With ωB97M-V/SMD//B3LYP-D4 with no outer waters, we obtain for aqueous-phase [MoF<sub>4</sub>(H<sub>2</sub>O)<sub>2</sub>]− (octahedral, spin multiplicity 4) a Mo partial atomic charge (IAO) of 1.55 e, a mean partial charge per fluorine ligand in the intrinsic atomic orbital basis of -0.71 e, an IAO charge per coordinated H2O (avg.) of 0.15 e, an intrinsic atomic orbital (IAO) charge of the most positive hydrogen of 0.437 e and an integrated spin density on Mo of 2.76.

With transition-state theory on r²SCAN+rVV10, we obtain for butanethiol adsorbed on bare Pt(111) (1.07 nm² cell) (remark: its electronic state is in doubt) an Arrhenius activation energy for molecular desorption (250 °C) of 1.92 eV, a log10 A (s⁻¹), molecular desorption, 250 °C of 18.0, a log10 of the rate constant for non-dissociative desorption in s⁻¹ at 150 °C of -4.9, a log10 of the rate constant for non-dissociative desorption in s⁻¹ at 250 °C of -0.5, a log10 of the rate constant for non-dissociative desorption in s⁻¹ at 350 °C of 2.4 and a log10 of the rate constant for non-dissociative desorption in s⁻¹ at 450 °C of 4.5.

Calculations on the Ga + Hf system (two neutral atoms in free space) (different orbitals for different spins, lowest state found) with scalar-relativistic MP2 (remark: unlike r2SCAN's) yield a number of excess majority-spin electrons at a distance of 0.9 Å of 1, a number of excess majority-spin electrons at a distance of 2 Å of 3 and a number of excess majority-spin electrons at a distance of 2.2 Å of 3.

With r²SCAN-D4/SMD//B3LYP-D4 with no outer waters, we obtain for the half-reaction [VO(OH)(H<sub>2</sub>O)<sub>4</sub>]⁺(aq) + H⁺(aq) + e⁻ → [V(OH)<sub>2</sub>(H<sub>2</sub>O)<sub>4</sub>]⁺(aq) (remark: the same calculation in ωB97M-V/SMD missed its lab check; the method's mean absolute error on like measurements is 0.26 V) a standard half-cell reduction potential versus SHE of 0.08 V.

With TASK on r²SCAN geometries, we obtain for hexagonal SiC (4H, P6₃mc) with 1.3×10²¹ Ga atoms/cm³ occupying 2.78% of the Si positions (periodic supercell, dopant charge state q = 0, h site next to 4 C, undoped r2SCAN cell parameters, site point group 3m, SOC not included) (remark: the same calculation in HSE06 missed its lab check; another form is close in energy, and other methods may prefer it) a calculated bandgap shift upon doping, measured between the host-like band edges of -0.063 eV.

Calculations on bilayer BN (0° twist, sliding from Ab Bc to Ab Ca) (stacking listed bottom to top, anions in uppercase) with r²SCAN+rVV10 (remark: not checked against measurements) yield a binding energy per area between adjacent layers of 19.75 meV/Å^2, a barrier height along the sliding path of 4.52 meV per unit cell, a lateral sliding barrier divided by the in-plane cell area of 0.836 meV/Å^2, a critical shear stress for interlayer sliding of 289 MPa, a 2D stiffness coefficient C11 of a single layer of 304.7 N/m and a 2D stiffness coefficient C12 of a single layer of 64.7 N/m.

Calculations on the reaction Si-O + H2O → Si-OH + H-O of one molecule with one Si-O bond in B-doped silica glass with B/Si = 4/15 (simulated as Si<sub>30</sub>B<sub>8</sub>O<sub>72</sub>) (at a typical Si–O–Si linkage of 124°, breaking bond 1.63 Å, target Si bonded to 4 O, leaving O to 2 Si) with transition-state theory on r²SCAN+rVV10 (remark: not checked against measurements; the glass is a bond-switching model; a higher saddle may lie on the way; no tunnelling or back reaction) yield a log10 of the pre-exponential factor in s⁻¹ at 25 °C, including the zero-point contribution of 12.7, a base-10 logarithm of the unimolecular rate constant in s⁻¹ for reaction of the pre-reactive complex at 400 °C of -2.0, a log10 of the reaction rate per bond in s⁻¹ at 400 °C, in equilibrium with the gas at 1 bar of -4.6, a log10 of the pre-exponential factor in s⁻¹ at 400 °C, including the zero-point contribution of 11.9, a base-10 logarithm of the unimolecular rate constant in s⁻¹ for reaction of the pre-reactive complex at 900 °C of 3.7 and a log10 of the reaction rate per bond in s⁻¹ at 900 °C, in equilibrium with the gas at 1 bar of -0.4.

Calculations on a substrate-free film comprising 5 (111) cation planes of the cubic ZrO<sub>2</sub> crystal (P-43m) (at -3% biaxial strain, bare, held to its symmetry) with PBEsol on r²SCAN+rVV10 geometries (remark: not checked against measurements) yield a total energy of the uncleaved crystal at matching strain relative to that of undeformed monoclinic bulk (space group P21/c) of 137.9 meV per cation.

With RPBE//r²SCAN+rVV10, we obtain for the reaction Ru(dmbd)(CO)3 → C9H9O3Ru* + H* (by C-H scission, on the surface's metal atoms; Ru(dmbd)(CO)3 = tricarbonyl(2,3-dimethylbutadiene)ruthenium) on Mo(110), with half a layer of O in threefold hollows (2×1) (1.12 nm² cell) (remark: r2SCAN+rVV10 missed its lab check on barriers; includes a rearrangement of the surface) an activation barrier from the adsorbed state of 2.07 eV.

With scalar-relativistic ωB97M-V, we obtain for an isolated pair of neutral Ga and Bi atoms (lowest electronic state found, relative to the separate atoms) (remark: not checked against measurements; lacks spin-orbit coupling, which matters here) an interaction energy at a separation of 1.8 Å of 5.271 eV, an interaction energy at a separation of 2 Å of 1.411 eV, an interaction energy at a separation of 2.2 Å of -0.419 eV and an interaction energy at a separation of 2.4 Å of -1.199 eV.

Calculations on the P + Lu system (two neutral atoms in free space) (lowest-energy electronic state found) with scalar-relativistic r²SCAN yield an E<sub>HOMO</sub> at R = 2 Å of -4.76 eV and an E<sub>HOMO</sub> at R = 2.2 Å of -4.54 eV.

Calculations on the reaction B2* → 2 B* on Si-terminated TaSi2(10-12) with optB88-vdW//rev-vdW-DF2 (remark: not checked against measurements) yield a reaction energy with each species adsorbed separately of -0.34 eV.

With r²SCAN, we obtain for Au on Si's site next to interstitial H in diamond cubic Si in Fd-3m (net spin 2 μB at charge 0 and 1 μB at charge -1) (remark: the spin is unsure) a mass-weighted lattice relaxation ΔQ between the 0 and -1 charge states of 3.52 amu^½ Å and a largest atomic displacement between the 0 and -1 charge states of 0.72 Å.

Calculations on Cl on O's site in amorphous Ga-Zn oxide (Ga:Zn = 1:5) (at an O site originally bonded to Ga at 1.80 Å, Ga at 1.82 Å, Zn at 1.96 Å, Fermi level at the conduction band minimum, against ½Cl2 and ½O2) with HISS (remark: a learned potential made the glass; not checked against measurements; one site in one model) yield an E<sub>f</sub> (q = +1) of 3.73 eV.

With PBE0-D3(BJ)//ωB97X-D3(BJ), we obtain for gaseous ReS2⁻ (triplet, anion of: rhenium disulfide) (remark: the singlet is spin-contaminated, so the true gap is probably about twice this) a S–T gap E<sub>singlet</sub> − E<sub>triplet</sub> (without ZPVE) of 0.28 eV.

With rev-vdW-DF2//r²SCAN+rVV10, we obtain for the reaction Ni* + 2 F* + Sn(acac)2(g) → Ni vacancy + NiF(acac)(g) + SnF(acac)(g) at a top Ni atom (originally bonded to 5 F) on NiF<sub>2</sub>(110) (surface area of 1.20 nm² per cell) (remark: r2SCAN+rVV10 missed its lab check on which materials etch) an overall reaction energy per atom removed of 3.15 eV.

With HSE06, we obtain for interstitial O near the interface of amorphous Al2O3 on amorphous InGaZnO4 (5.0 Å into the amorphous Al2O3 from interface 2, bonded to 2 Al + 1 O at charge 0, bonded to 3 Al at charge -2) (remark: one site in one model; this method missed its lab check; includes rebonding) a 1D configuration coordinate offset ΔQ, charge states 0/-2 of 16.4 amu^½ Å.

Calculations on the gas-phase dissociation SH(NEt2) → SH + NEt2 with PBE0-D3(BJ)//ωB97X-D3(BJ) (remark: not checked against measurements) yield a bond strength (BDE, 0 K) of 2.41 eV.

With r²SCAN+rVV10, we obtain for layered hexagonal phase of AlN with a chromium cation fraction of 16.7%, constrained to stay flat (no applied stress, one SQS realization with cell contents Al<sub>40</sub>Cr<sub>8</sub>N<sub>48</sub>) (remark: an electronic state is unsure) a mean atomic charge of Al from Bader analysis of 2.53 e, a mean atomic charge of Cr from Bader analysis of 1.59 e and a mean atomic charge of N from Bader analysis of -2.37 e.

Calculations on the reaction N-H* + Mo(NMe2)4 → N-Mo(NMe2)3* + HNMe2 (Mo(NMe2)4 = tetrakis(dimethylamido)molybdenum) on amorphous Si<sub>3</sub>N<sub>4</sub>, surface groups: 4.3 NH<sub>2</sub>/nm² + 4.3 NH/nm² (A = 1.16 nm² per cell) with HSE06-D3(BJ)//r²SCAN+rVV10 (remark: r2SCAN+rVV10 missed its lab check on barriers; its edge-sharing tetrahedra may be unusually reactive; one patch of a glass that a learned potential made; the slab has a lower form) yield a transition-state energy relative to the separated reactants of -0.20 eV.

With r²SCAN on r²SCAN+rVV10 geometries, we obtain for a surface Ru atom (bonded to 9 Ru, and to Al and C of the adsorbate; 0.1 Å above the adsorbate-free surface's top heavy atom; one of 2 alike) beside intact adsorbed AlHMe2 on bare Ru(0001) (coverage 0.99 per nm²) (remark: at best metastable, as a reacted form is lower) a Q<sub>Bader</sub> of Ru (ground state) of -0.15 e and a Ru Bader charge (core-hole state, incl. hole charge) of -0.38 e.

Calculations on the net deposition reaction W(CH<sub>3</sub>)<sub>6</sub> (g) + 4 SiH<sub>3</sub>Cl (g) -> WSi<sub>2</sub> (s) + 2 SiCl<sub>2</sub> (g) + 6 H<sub>2</sub> (g) + 6 CH<sub>3</sub> (g) with rev-vdW-DF2 (remark: this method missed its lab check, putting depositions too far uphill) yield a reaction energy (electronic) of 8.79 eV, a thermodynamic driving force as ΔG of reaction at 200 °C, each gas at 1 bar of 2.08 eV, a thermodynamic driving force as ΔG of reaction at 300 °C, each gas at 1 bar of 0.86 eV and a thermodynamic driving force as ΔG of reaction at 400 °C, each gas at 1 bar of -0.35 eV.

Calculations on Ni substituting for Al at the coincidence interface of NiAl(110) with Ta-terminated WC-type TaN(0001) (one antisite atom per 1.51 nm², matched at 13:20 surface cells, rotated by 16.1°, TaN strained by 1.5% and -0.6%) with PBEsol (remark: the same calculation in r2SCAN missed its lab check; an idealized interface, with no sites tried inside the TaN; the conductor would break within itself first) yield a Rice–Wang cohesion change ΔW<sub>sep</sub> per antisite atom on the NiAl fracture surface (negative means embrittling, positive means strengthening) of 0.90 eV.

Calculations on an adlayer of acac on Ni/Si-terminated NiSi(010) (axes b < a < c) (1.73 nm² cell, acac: acetylacetonate) with RPBE//rev-vdW-DF2 (remark: not checked against measurements) yield an adlayer formation energy per adsorbate at 0.6 nm⁻², from CH<sub>4</sub>(g), H<sub>2</sub>O(g) and H<sub>2</sub>(g) of 4.84 eV, an adlayer formation energy per adsorbate at 1.2 nm⁻², from CH<sub>4</sub>(g), H<sub>2</sub>O(g) and H<sub>2</sub>(g) of 4.92 eV, an adlayer formation energy per adsorbate at 1.7 nm⁻², from CH<sub>4</sub>(g), H<sub>2</sub>O(g) and H<sub>2</sub>(g) of 5.10 eV, an adlayer formation energy per adsorbate at 2.3 nm⁻², from CH<sub>4</sub>(g), H<sub>2</sub>O(g) and H<sub>2</sub>(g) of 5.29 eV, an adlayer formation energy per adsorbate at 2.9 nm⁻², from CH<sub>4</sub>(g), H<sub>2</sub>O(g) and H<sub>2</sub>(g) of 5.66 eV and an adlayer formation energy per adsorbate at 3.5 nm⁻², from CH<sub>4</sub>(g), H<sub>2</sub>O(g) and H<sub>2</sub>(g) of 6.16 eV.

Calculations on P<sub>i</sub> in gallium arsenide (GaAs) (1×10²⁰ cm⁻³ of defects in the +1 charge state, neglecting phonon-carrier scattering) with PBEsol (partly with r²SCAN force constants) + T-matrix and Boltzmann transport (remark: the same calculation in r2SCAN missed its lab check on dopants that give free carriers; the defect's scattering is probably a little low; from a small supercell, whose images affect the defect strongly) yield a relative decrease in lattice thermal conductivity κ<sub>L</sub> at 300 K of 61 % and an added lattice thermal resistivity Δ(1/κ<sub>L</sub>) at 300 K of 44 m K/kW.

Calculations on anatase TiO2 with 1 Pb for Ti and 2 F for O in 8 formula units (lowest arrangement found, stress-free, space group P-42m, the ideal anatase cell's axes a ≤ b) with LDA (remark: the same calculation in PBEsol on the r2SCAN+rVV10 structure missed its lab check) yield a high-frequency dielectric constant along a of 5.91, a high-frequency dielectric constant along b of 5.91 and an optical dielectric constant along the c axis of 5.87.

Calculations on an O atom (bonded to 2 In and 1 Ga; 3.59 Å from the defect) at interstitial H (charge -1; as a hydroxyl; nearest metals Ga at 2.5 Å, Ga at 2.5 Å, Ga at 2.7 Å, Ga at 3.0 Å and Ga at 3.1 Å) in non-crystalline In-Ga oxide of metal composition In:Ga = 1:5 with LAK on r²SCAN geometries (remark: such values missed their lab check; a learned potential made the glass; metals trap two of the electrons, and in HSE06 such forms are almost never as stable as charge +1; includes a lasting rearrangement of the glass) yield a ¹⁷O quadrupolar coupling constant C_Q of 4.61 MHz.

Calculations on Sb in place of one Co atom in the top plane of the ferromagnetic Co(0001) surface with r²SCAN+rVV10 on rescaled rev-vdW-DF2 geometries (remark: the same calculation in rev-vdW-DF2 missed its lab check on pure metals) yield a Sb_Co defect formation energy with chemical potentials from gas-phase SbH<sub>3</sub> minus 3/2 H<sub>2</sub> for Sb and the ferromagnetic elemental solid for Co of -2.82 eV and a ΔE<sub>seg</sub> (this site minus the equivalent site at 4.0 Å depth) of -2.41 eV.

Calculations on wz-Al<sub>0.83</sub>Sc<sub>0.17</sub>N with O impurities on 12.5% of anion lattice sites, compensated by vacancies on 4.17% of cation lattice sites (no applied stress, one SQS realization with cell contents Al<sub>38</sub>Sc<sub>8</sub>N<sub>42</sub>O<sub>6</sub>) with LDA yield a static dielectric constant perpendicular to c at fixed strain of 8.54 and a static dielectric constant along c at fixed strain of 13.37.

Calculations on the BiF<sub>4</sub>⁻ + F dissociation channel of electron attachment to an isolated BiF<sub>5</sub> molecule with CCSD(T)//ωB97X-D3(BJ) (remark: not checked against measurements) yield a thermochemical onset at 0 K of -2.46 eV.

With ωB97M-V//ωB97X-D3(BJ), we obtain for the gas-phase dissociation GeH3(OiPr) → GeH3 + OiPr (remark: not checked against measurements) a bond strength (BDE, 0 K) of 3.70 eV.

With LAK with a full core hole on r²SCAN geometries, we obtain for an O atom (of a hydroxyl; neighbours In at 2.12 Å (which has 6 O), In at 2.14 Å (6 O); H at 0.980 Å; 0.98 Å from the defect) at interstitial H (charge +1; as a hydroxyl; nearest metals Ga at 2.5 Å, Ga at 2.5 Å, In at 2.7 Å, In at 2.7 Å and In at 3.0 Å) in a-InGaZnO<sub>4</sub> model prepared by cooling at 3 K/ps (1 eV broadening, energies calibrated against the measured ZnO peak) (remark: not checked against measurements; a learned potential made the glass) a cross section at the 1st of 2 maxima in the O K-edge NEXAFS spectrum of 1.15 Mb and a X-ray absorption cross-section σ at the 2nd of 2 O K-edge peaks of 1.09 Mb.